Calculated properties

MgCdZnTe3 [P3m1], (11-20) surface, 6.8 Å film by HSE06@PBE → conduction band minimum below the vacuum level 3.35 eV